First-principles data

With one-shot HSE06 on r2SCAN+rVV10 orbitals and geometries, we obtain for a freestanding ZrO2 membrane with (-111) faces and 6 cation layers, derived from the monoclinic P21/c polymorph (unpassivated, 44 Å² cell containing 2 In_Zr and 1 oxygen vacancy, dopants in the second cation layer from the surface) (remark: not checked against measurements; includes a move of the O vacancy to the surface; the k-mesh can miss a band edge) an ionization energy (IE) on the side nearer the dopant atoms of 6.87 eV, an E_vac − E_VBM at the far surface of 7.59 eV, a depth of the conduction band minimum below the vacuum level of the face near the dopants of 2.39 eV, a χ (surface far from the dopants) of 3.10 eV and a computed VBM–CBM gap (counting any surface states) of 4.49 eV.
Calculations on a free-standing (111) film of 6 cation layers cut from monoclinic (P21/c) Hf0.5Zr0.5O2 (Hf and Zr in alternate planes, bare, doped with 1 Ti for Hf per 49 Å² cell, dopants in the second cation layer) with one-shot HSE06 on r2SCAN+rVV10 orbitals and geometries (remark: not checked against measurements; the k-mesh can miss a band edge) yield an ionization energy (IE) on the side nearer the dopant atoms of 7.86 eV, an E_vac − E_VBM at the far surface of 7.74 eV, a depth of the conduction band minimum below the vacuum level of the face near the dopants of 2.86 eV, a χ (surface far from the dopants) of 2.75 eV and a computed VBM–CBM gap (counting any surface states) of 5.00 eV.
Calculations on a substrate-free Hf0.5Zr0.5O2 film with a thickness of 8 cation layers, cut parallel to the (101) plane of the polar Pca21 crystal (slab with 1 additional O per side in a 37 Å² cell forming surface peroxide, c as the polar axis, Hf planes alternating with Zr planes) with r2SCAN+rVV10 (remark: not checked against measurements; it may have no barrier to the lower form; only metastable; the k-mesh can miss a band edge) yield an ionization energy at the positive polar face of 4.71 eV, an IE of the P⁻ face of 6.92 eV, an E_vac − E_CBM at the positive polar face of 2.33 eV, an electron affinity χ of the negatively poled surface of 4.54 eV and a computed VBM–CBM gap (counting any surface states) of 2.38 eV.
With one-shot HSE06 on r2SCAN+rVV10 orbitals and geometries, we obtain for an unsupported (110) nanosheet comprising 8 cationic layers of t-HfO2 (P42/nmc) (indexing cell: 3.6 × 3.6 × 5.2 Å, in-plane lattice: relaxed, reference area: as cut, surfaces: bare) (remark: not checked against measurements; the k-mesh can miss a band edge) an ionization energy of the surface with the higher vacuum level of 8.52 eV, an IE (lower-E_vac face) of 8.44 eV, an electron affinity of the surface with the higher vacuum level of 3.09 eV and an EEA on the low-vacuum-level side of the slab of 3.01 eV.
Calculations on a slab model of the orthorhombic Pbcn ZrO2 (111) surface (free-standing, 3 cation layers) (clean slab, indexed to a 5.0 × 5.6 × 5.2 Å bulk cell) with r2SCAN+rVV10 (remark: the same calculation in HSE06 missed its lab check; the Pbcn crystal isn't quite a minimum; it may have no barrier to the lower form; only metastable; the k-mesh can miss a band edge) yield an ionization energy (IE) from the bulk VBM to the higher of the two faces' vacuum levels of 7.67 eV and a bulk-referenced IP of the surface with the lower vacuum energy of 7.22 eV.
Calculations on a freestanding ZrO2 membrane with (111) faces and 6 cation layers, derived from the monoclinic P21/c polymorph (clean surfaces, 1 substitutional Si for Zr in a 49 Å² lateral cell, dopants in the second cation layer) with r2SCAN+rVV10 (remark: not checked against measurements; the k-mesh can miss a band edge) yield an ionization energy (IE) on the side nearer the dopant atoms of 6.84 eV, an E_vac − E_VBM at the far surface of 6.86 eV, a depth of the conduction band minimum below the vacuum level of the face near the dopants of 2.80 eV, a χ (surface far from the dopants) of 2.82 eV and a computed VBM–CBM gap (counting any surface states) of 4.04 eV.
With one-shot HSE06 on r2SCAN+rVV10 orbitals and geometries, we obtain for a free-standing (111) film of 4 cation layers cut from brookite (Pbca) TiO2 (indexed on a 9.2 × 5.4 × 5.1 Å cell, with 7 H2O taken up on each face per 74 Å² cell) (remark: not checked against measurements; some molecules are loosely bound and turn easily; sensitive to the arrangement of H; the k-mesh can miss a band edge) an E_vac − E_VBM averaged over both surfaces of 7.71 eV.
With r2SCAN+rVV10, we obtain for a substrate-free ZrO2 film with a thickness of 6 cation layers, cut parallel to the (010) plane of the polar Pca21 crystal (Ps ∥ c, 2×1 cell, bare, 1 substitutional Ge on the Zr site per 54 Å² cell, dopants in the subsurface (second) cation layer) (remark: not checked against measurements; the k-mesh can miss a band edge) an ionization energy (IE) on the side nearer the dopant atoms of 7.72 eV, an E_vac − E_VBM at the far surface of 8.00 eV, a depth of the conduction band minimum below the vacuum level of the face near the dopants of 3.80 eV, a χ (surface far from the dopants) of 4.08 eV and a computed VBM–CBM gap (counting any surface states) of 3.92 eV.